{"compound": "monoclinic In6Te3Se2S", "space_group": "Cm, monoclinic", "method": "r²SCAN", "directionally averaged hole effective mass (harmonic mean) [m₀]": 0.129}
{"compound": "orthorhombic Zn4SeS2Te", "space_group": "Amm2, orthorhombic", "method": "GGA-PBEsol", "directionally averaged hole effective mass (harmonic mean) [m₀]": 0.263, "Hill-averaged shear modulus GH [GPa]": 29.52, "E_Hill [GPa]": 77.07, "maximum zone-centre vibrational frequency of the computational cell [cm-1]": 292.6, "Zn4Se3Te–Zn4S3Te mixing energy (Amm2 endmembers as reference) [meV atom⁻¹]": 0.605, "isotropic Poisson ratio (VRH)": 0.305}
{"compound": "rhombohedral NaLiTaNbO6", "space_group": "R3, rhombohedral", "method": "GGA-PBEsol", "directionally averaged hole effective mass (harmonic mean) [m₀]": 2.241, "Li2TaNbO6–Na2TaNbO6 mixing energy (R3 endmembers as reference) [meV atom⁻¹]": 17.62}
{"compound": "HfSnSi2O8", "space_group": "Imm2", "method": "GGA-PBE", "directionally averaged hole effective mass (harmonic mean) [m₀]": 1.705}